DFT results

- SiGe (Ge content 3.125%)–SiSn (Sn content 9.375%) heterointerface, strained to Si (001): HSE06 + SOC electron barrier from the first layer into the second -0.0370 eV, hole barrier from the first layer into the second -0.368 eV, theoretical first layer's gap 1.10 eV, theoretical second layer's gap 0.693 eV
- face-centered cubic Pd(111) with a cubic Ir(111) overlayer: r2SCAN+rVV10 work of separation 4.81 J/m², shortest distance across 2.72 Å, contact potential 0.280 eV
- P-4m2 CdZnTe2(100) [zincblende (110)] on Pnma LaYO3(001): r2SCAN+rVV10 work of separation 1.17 J/m², shortest distance across 1.94 Å
- rhombohedral SrAl2Sb2O7 (R32): DFT-r2SCAN theoretical band gap 3.7 eV
- fcc Cu(100) with a rhombohedral MoB2(10-14) overlayer, coincidence cell 3: r2SCAN+rVV10 work of separation 3.15 J/m², shortest distance across 2.03 Å, contact potential 0.141 eV
- ZnMgTe (Zn content 31.25%)–HgZnTe (Hg content 62.5%) heterointerface, strained to Hg0.625Zn0.375Te (001): HSE06 + SOC electron barrier from the first layer into the second -1.32 eV, hole barrier from the first layer into the second -0.777 eV, theoretical first layer's gap 2.53 eV, theoretical second layer's gap 0.426 eV
- orthorhombic Sb2Se3(100) with a cubic YP(100) overlayer: r2SCAN+rVV10 (remark: this method failed a lab check: work of separation) work of separation 0.452 J/m²
- Cmcm ScGe(001) on P3121 Te(10-10): r2SCAN+rVV10 shortest distance across 2.53 Å, interface dipole -0.995 eV
- 2D heterostructure WSSe/ZrSe2: HSE06 with r2SCAN's spin-orbit shift theoretical lower sheet's gap 1.08 eV, theoretical upper sheet's gap 1.90 eV
- cubic InAs(100) with a tetragonal Cs2HgO2(001) overlayer: r2SCAN+rVV10 work of separation 0.565 J/m², shortest distance across 2.22 Å, interface dipole -3.49 eV
- cubic AlAs(110) with a tetragonal AgAlSe2(110) overlayer: r2SCAN+rVV10 work of separation 0.691 J/m², shortest distance across 2.39 Å, interface dipole 0.0997 eV
- 6H SiC(0001)B covered by trigonal HfS2(0001): r2SCAN+rVV10 with HSE06 band edges valence offset (film less substrate) -0.689 eV, conduction offset (film less substrate) -1.76 eV
- Ti(10-11)–ML MoTe2 interface: r2SCAN+rVV10 unrelaxed work of separation 1.79 J/m², spacing 2.37 Å, work function of the contact 4.07 eV, change of vacuum level on adding the sheet 0.237 eV
- Pt(111)–ML PdS2 interface: r2SCAN+rVV10 with HSE06 band edges (remark: the sheet didn't stay whole; this method failed a lab check: a barrier's change between two contacts, against spectra) electron barrier 0.825 eV, hole barrier 1.41 eV
- fcc Cu(100)/orthorhombic MgTe2O5(001): r2SCAN+rVV10 with HSE06 band edges (remark: this method failed a lab check: a barrier's change between two metals on one substrate) electron barrier 1.83 eV, hole barrier 1.45 eV
- R-3m ScAlCO(01-12) on P63mc ZnO(10-10): r2SCAN+rVV10 work of separation 1.70 J/m², shortest distance across 1.89 Å, interface dipole -0.837 eV
- 2D heterostructure ScOBr/SnS2: r2SCAN+rVV10 with HSE06 band edges (remark: this method failed a lab check: barrier for holes) hole barrier from the lower sheet into the upper 0.725 eV
- Ag(111) on Na2O(110) (antifluorite structure): r2SCAN+rVV10 (remark: this method failed a lab check: a work of adhesion's change between two substrates) work of separation 0.850 J/m², work of adhesion (at most twice the metal's surface energy) 0.845 J/m², contact angle 109 degrees
- rock-salt NiO(100) covered by tetragonal AlInP2(001) [zincblende (100)]: r2SCAN+rVV10 with HSE06 band edges valence offset (film less substrate) 0.817 eV, conduction offset (film less substrate) -1.62 eV
- cubic BAs(110) with an α-GaF3(01-12) overlayer: r2SCAN+rVV10 work of separation 0.917 J/m², shortest distance across 1.44 Å, interface dipole 1.88 eV
- P-421c Pd4Se(001) on F-43m SiC(110): r2SCAN+rVV10 with HSE06 band edges (remark: this method failed a lab check: a barrier's change between two metals on one substrate) electron barrier 0.917 eV, hole barrier 1.31 eV
- PtTe2–ML ZrSe2 interface: r2SCAN+rVV10 with HSE06 band edges (remark: this method failed a lab check: a barrier's change between two contacts, against spectra) electron barrier 0.226 eV, hole barrier 0.817 eV
- a-ZrO2–Ba interface: DFT-r2SCAN (remark: a learned potential made the glass; this method failed a lab check: effective work function on HfO₂) effective work function 3.59 eV
- monoclinic Y2GeO5(10-1) with a tetragonal TiAlN2(001) [rock salt (100)] overlayer: r2SCAN+rVV10 shortest distance across 1.80 Å, interface dipole -0.115 eV